DFT results

* (111) surface of silicon with every outermost atom terminated by a single chlorine atom, etch step (*Si)3SiCl + MeOH(g) → (*Si)3Si(OCH3) + HCl(g) (MeOH replacing Cl), 1.15 nm² surface cell: r2SCAN+rVV10 Si-O distance at the transition state (a bond that the reaction forms) 1.86 Å, Cl-H distance at the transition state (a bond that the reaction forms) 1.87 Å, oxygen–hydrogen separation in the transition state for the bond that breaks 1.02 Å, silicon–chlorine separation in the transition state for the bond that breaks 2.67 Å